Computed values

[r2SCAN meta-GGA] hexagonal SiC (4H, P6₃mc) with 3.0×10²¹ Be atoms/cm³ occupying 6.25% of the C positions, periodic array of neutral dopants, site beside 4 Si (quasi-cubic), at the undoped r2SCAN lattice, site symmetry 3m, no spin-orbit coupling (remark: not checked against measurements; another form is close in energy, and other methods may prefer it; the valence band edge is ill-defined): theoretical average energy of the lowest minority-spin dopant band in the gap above the VB edge = 0.18 eV, theoretical minimum energy of the lowest spin-minority impurity band in the band gap, measured from the valence band maximum = -0.65 eV, theoretical E_IB,top − E_VBM for the lowest minority-spin in-gap impurity band = 0.90 eV, filling of the lowest minority-spin impurity-derived band between the VBM and CBM = 100 %, share on Be of the lowest minority-spin impurity band in the gap = 25 %, share of the lowest minority-spin intragap impurity band carried by the host atoms adjacent to the Be dopant = 34 %